Computed values

Crystal  Symmetry  Method  Result
Sn2ZnHgSb4  I-4  PET-OMat-S (machine-learned potential)  Hill shear modulus 15.63 GPa; Hill-averaged Young's modulus 40.97 GPa; elastic stiffness coefficient c11 47.23 GPa; elastic stiffness coefficient c12 30.15 GPa; elastic stiffness coefficient c13 30.25 GPa; elastic stiffness coefficient c33 49.33 GPa
Ge2SnSiO8  P-1  rigid-ion Morse (force field)  Hill shear modulus 143.9 GPa; Hill-averaged Young's modulus 366.5 GPa; highest Gamma-point phonon wavenumber of the calculated cell 957.0 cm⁻¹; mixing energy relative to GeSiO4 and GeSnO4 in the P21/c structure 21.79 meV per atom; νH 0.274; longitudinal wave speed cL in a polycrystal 8.791 km s⁻¹